Calculated properties

r²SCAN+rVV10 run on SiH₂I₂ adsorbed on Cl-terminated Si(100)-(2×1) with one Cl per dimer atom, 0.85 intact molecules per nm² (remark: at best metastable, as a reacted form is lower in r2SCAN+rVV10) finished: shortest nonbonded distance from adsorbate I to surface Cl = 3.84 Å, largest change in I-Si bond length on adsorption = 0.008 Å, largest change in Si-H bond length on adsorption = 0.001 Å
r²SCAN+rVV10 run on (101) face of alpha-cristobalite SiO₂ carrying 4.9 hydroxyls per square nanometre as single silanols, O atom (in Cl3H3HfO4Ta; bonded to H and Ta; donating an H bond to O) of the adsorbed product of the step Ta-O-H* + HfCl4 → Ta-O-HfCl3* + HCl (earlier: TaCl5 binds at O-H and loses Cl as HCl, then H2O replaces the grafted group's Cl with OH, releasing HCl (four times)), surface coverage 0.61 nm⁻² (remark: the product may have lower forms) finished: bond length O-H = 0.98 Å, bond length O-Ta = 1.87 Å, hydrogen-bond length from H to its acceptor (donated to O) = 1.79 Å, height above the adsorbate-free surface's top heavy atom = 1.0 Å